Al3AsGaP3 (P3m1, #156), (11-20) facet, film thickness 3.9 Å by DFT (LDA) → E_vac − E_CBM 3.9 eV